[DFT-PBEsol] BN (F-43m), (110) surface, 8.9 Å film: electron affinity χ = 4.47 eV [experiment: BN (cubic, F-43m): electron affinity = -0.3 eV]
[r²SCAN+SOC] (010)-oriented monoclinic In2Te2S surface (No. 8), 4.3 Å thick layer: electron affinity χ = 3.68 eV
[DFT (LDA)] gallium(III) arsenide, (110) film, roughly 8 angstroms thick: electron affinity χ = 4.24 eV
[DFT-PBEsol] Al2AsSb (R3m), (11-20) surface, 10.6 Å film: electron affinity χ = 4.42 eV
[hybrid DFT (HSE06)] HfZrS4, sheet: electron affinity χ = 5.09 eV
[PBE+D3(BJ)] monoclinic W2MoS3Se3 (No. 8), sheet, thickness of 2 layers (remark: doubtful): electron affinity χ = 3.63 eV
[DFT (LDA)] (11-20)-oriented trigonal MgHgSe2 surface (No. 156), 6.4 Å thick layer: electron affinity χ = 4.32 eV
[DFT-PBE] (100)-oriented orthorhombic MgZnO2 surface (No. 31), 9.9 Å thick layer: electron affinity χ = 3.69 eV